Simulation summary

## orthorhombic LaCuO₃ (space group Pbcm, #57), (010) facet, 12.6 Å film
WC results
remark: doubtful: it includes the strain energy of another functional's geometry
γ_surf: 1.15 J/m²

## CoPt (space group P4/nmm), (001) surface, 14.4 Å film
GGA-PBEsol results
γ_surf: 2.02 J/m²

## Mg2ZnTe3 (space group Cc), (010) surface, 20.1 Å film
r²SCAN results
γ_surf: 0.34 J/m²

## cubic BaAuGa (space group P2₁3, #198), (001) facet, 6.9 Å film
r²SCAN results
γ_surf: 0.75 J/m²

## rhombohedral SrNiCu₂Ga₄ (space group R3̄m, #166), (101̄0) facet, 5.9 Å film
LDA results
remark: doubtful: it includes the strain energy of another functional's geometry
γ_surf: 1.27 J/m²

## tetragonal La₂Pd₂Sn (space group P4/mbm, #127), (100) facet, 7.8 Å film
GGA-PBEsol results
γ_surf: 1.23 J/m²

## orthorhombic RbBa₂TaO₅ (space group Immm, #71), (100) facet, 6.1 Å film
GGA-PBEsol results
γ_surf: 0.79 J/m²

## orthorhombic Sc₃As₂ (space group Pnma, #62), (010) facet, 5.8 Å film
GGA-PBEsol results
γ_surf: 1.60 J/m²

## Mg2IrSi2 (space group P4/mbm), (100) surface, 9.3 Å film
GGA-PBEsol results
γ_surf: 1.68 J/m²

## monoclinic Pt₃Cu₄ (space group C2/m, #12), (100) facet, 10.4 Å film
GGA-PBEsol results
γ_surf: 1.97 J/m²

## FeCo2B (space group Pnma), (010) surface, 13.0 Å film
HSE results
remark: doubtful: it includes the strain energy of another functional's geometry
γ_surf: 2.29 J/m²

## rhombohedral La₂CoMnO₆ (space group R3̄, #148), (112̄0) facet, 8.2 Å film
GGA-PBEsol results
γ_surf: 1.14 J/m²